DFT results

At the r2SCAN level, an O atom (bonded to 2 In and 1 Ga; 3.00 Å from the defect) at interstitial H (charge -1; as H on metal; nearest metals Zn at 1.6 Å, Zn at 2.6 Å, Ga at 2.7 Å, Zn at 3.1 Å and In at 3.1 Å) in amorphous InGaZnO4 of low density (5.24 g/cm³) (remark: not checked against measurements; a learned potential made the glass; usually not the lowest form at this charge; without the cell's charged background, about 0.2 eV higher per unit of positive charge; with the core hole its sign may differ) shows an O 1s binding energy shift without final-state effects, relative to the O average in the defect-free film of 0.04 eV and a defect-induced initial-state shift in the O 1s binding energy of the same atom of -0.08 eV.